{"compound": "FeSbO2", "space_group": "R-3m", "method": "r2SCAN+U", "Bader partial charge averaged over Fe sites [e]": 1.78, "Bader partial charge averaged over Sb sites [e]": 0.85, "Bader partial charge averaged over O sites [e]": -1.31}
{"compound": "argentous fluoride", "space_group": "#194", "method": "r2SCAN", "electric field gradient Vzz at Ag [×10²¹ V/m²]": -5.14, "asymmetry parameter η of the Ag EFG tensor": 0.00, "electric field gradient Vzz at F [×10²¹ V/m²]": 4.05, "asymmetry parameter η of the F EFG tensor": 0.00}